Calculated properties

r²SCAN run on Ti4TaNb2Hg (No. 139) finished: magnetic moment per atom = 0.29 μB per atom